## Ca2CdI6 (C2/m)
rVV10 results
formation energy: -1.63 eV atom⁻¹